Calculated properties

orthorhombic AlFeHf in Amm2, no. 38
functional: r2SCAN meta-GGA
shear modulus G: 88 GPa
Young's modulus of elasticity: 216 GPa

tetragonal CoGd2Ge4Os3 in P-4m2, no. 115
functional: r2SCAN meta-GGA
shear modulus G: 72 GPa
Young's modulus of elasticity: 187 GPa

GdCu3Fe4O12 in Im-3
functional: r2SCAN+U
shear modulus G: 102 GPa
Young's modulus of elasticity: 263 GPa

scheelite-type CaMoO4 in I41/a
functional: r2SCAN meta-GGA
shear modulus G: 41 GPa
Young's modulus of elasticity: 105 GPa
observed: shear modulus 40 GPa, Young's modulus 103 GPa

cubic CdCuP in F-43m, no. 216
functional: r2SCAN meta-GGA
shear modulus G: 13 GPa
Young's modulus of elasticity: 36 GPa

orthorhombic N4Sc3Ta in Cmmm, no. 65
functional: r2SCAN meta-GGA
shear modulus G: 188 GPa
Young's modulus of elasticity: 450 GPa

CrB-type GaSc
functional: r2SCAN meta-GGA
shear modulus G: 52 GPa
Young's modulus of elasticity: 129 GPa

monoclinic Al2BeN4Si in Pc, no. 7
functional: r2SCAN meta-GGA
shear modulus G: 151 GPa
Young's modulus of elasticity: 370 GPa

monoclinic Bi2F7Tl in P21/c, no. 14
functional: r2SCAN+rVV10
shear modulus G: 11 GPa
Young's modulus of elasticity: 30 GPa

delafossite CuGaO2 in R-3m
functional: r2SCAN+U
shear modulus G: 63 GPa
Young's modulus of elasticity: 168 GPa

hexagonal InSn2Sr2Zn in P63/mmc, no. 194
functional: r2SCAN meta-GGA
shear modulus G: 21.5 GPa
Young's modulus of elasticity: 54.2 GPa

orthorhombic FeO3Tl in Pnma, no. 62
functional: r2SCAN+U
shear modulus G: 73 GPa
Young's modulus of elasticity: 192 GPa

hexagonal AlC2Sc3 in P63/mmc, no. 194
functional: r2SCAN meta-GGA
shear modulus G: 41 GPa
Young's modulus of elasticity: 106 GPa

tetragonal LaRuSi3 in I4mm, no. 107
functional: r2SCAN meta-GGA
shear modulus G: 66 GPa
Young's modulus of elasticity: 167 GPa

rhombohedral Co3Fe3Si2 in R3m, no. 160
functional: r2SCAN meta-GGA
shear modulus G: 126 GPa
Young's modulus of elasticity: 321 GPa

orthorhombic NZnZr2 in Cmcm, no. 63
functional: r2SCAN meta-GGA
shear modulus G: 93 GPa
Young's modulus of elasticity: 232 GPa